r²SCAN gives solute La atoms in PtAl2 (platinum dialuminide) [Fm-3m] (chemical-potential range limited by precipitation of the pure elements or by vacancies forming spontaneously, without other compounds as competing phases) (remark: this method missed its lab check; may not be converged with the cell's size; this route is in doubt) an activation energy for Al-vacancy-mediated diffusion at equilibrium under Pt-rich conditions, referenced to the most stable site of 0.91 eV and an equilibrium activation energy for diffusion by the Al vacancy mechanism, relative to its most stable site (Al-rich limit) of 3.08 eV.
PBEsol on r2SCAN geometries predicts that dissolved Sb in NiAl [Pm-3m] (rich limits set by the pure elements or spontaneous vacancies, ignoring other compounds) (remark: the same calculation in r2SCAN missed its lab check; this route is in doubt) has an activation energy for Al-vacancy-mediated diffusion at equilibrium under Ni-rich conditions, referenced to the most stable site of 2.49 eV and an equilibrium activation energy for diffusion by the Al vacancy mechanism, relative to its most stable site (Al-rich limit) of 3.61 eV.
PBEsol on r2SCAN geometries predicts that solute K atoms in OsAl [Pm-3m] (chemical-potential range limited by precipitation of the pure elements or by vacancies forming spontaneously, without other compounds as competing phases) (remark: the same calculation in r2SCAN missed its lab check) has an activation energy for Al-vacancy-mediated diffusion at equilibrium under Os-rich conditions, referenced to the most stable site of 6.92 eV and an equilibrium activation energy for diffusion by the Al vacancy mechanism, relative to its most stable site (Al-rich limit) of 9.04 eV.
r²SCAN gives solute V atoms in TiAl3 (titanium trialuminide) [I4/mmm] (chemical-potential range limited by precipitation of the pure elements or by vacancies forming spontaneously, without other compounds as competing phases) (remark: this method missed its lab check; this route is in doubt) an activation energy for Al-vacancy-mediated diffusion at equilibrium under Ti-rich conditions, referenced to the most stable site of 3.04 eV and an equilibrium activation energy for diffusion by the Al vacancy mechanism, relative to its most stable site (Al-rich limit) of 5.64 eV.